Simulation summary

HSE06 run on zinc-blende InP [F-43m], vacancy of In next to interstitial H, charge -1, spin 1/2, about Cs symmetry, nucleus: P with 4 In at 2.56 to 2.57 Å, 4.05 Å from the atom with the most spin (remark: the isotropic part lacks core polarization) finished: ³¹P Fermi contact hyperfine constant = 29.9 MHz, ³¹P anisotropic hyperfine coupling constant b (A∥ = a + 2b) = 14.9 MHz
HSE06 run on zinc-blende GaP [F-43m], Hf on Ga's site, charge 0, spin 1/2, about D2 symmetry, nucleus: P with 4 Ga at 2.35 to 2.36 Å, 5.97 Å from the atom with the most spin, mean of 4 alike (remark: the isotropic part lacks core polarization) finished: ³¹P Fermi contact hyperfine constant = 6.78 MHz, ³¹P anisotropic hyperfine coupling constant b (A∥ = a + 2b) = 0.64 MHz